Task: estimate the PBEsol on r²SCAN+rVV10 geometries result for a free-standing fluorite (Fm-3m) CeO2(110) slab with 8 cation layers (after adsorption of 2 H2O per 42 Å² on each of the two surfaces) (remark: not checked against measurements).
Answer: energy relative to the bulk cubic (fluorite, Fm-3m) phase and free H2O at 0 K 122.4 meV per cation